Calculated properties

GaBN$_2$ [R3m, rhombohedral] | DFT-PBEsol | volume: 8.6 Å³ per atom
ZrSnS$_4$ [C2/m, monoclinic] | PBE+D3(BJ) | volume: 22.3 Å³ per atom
NaBiZr$_2$O$_6$ [C2/m, monoclinic] | DFT-PBE | volume: 17.2 Å³ per atom
CaMg$_3$Cl$_8$ [C2/m, monoclinic] | PBE+D3(BJ) | volume: 23.5 Å³ per atom